Computed values

With r²SCAN+rVV10, we obtain for the reaction Mo(CO)6 → Mo(CO)5* + CO* at a full inhibitor layer of iodoethane (bound by EtI → C2H5* + I*; 1.7 per nm²) on clean TiN(100) surface (supercell area of 1.78 nm²) (remark: not checked against measurements; its electronic state is in doubt; the inhibitors move aside, over an unknown barrier) an activation barrier (from the adsorbed state) of 0.95 eV and a reaction energy (from the separated reactants to the adsorbed products) of -1.25 eV.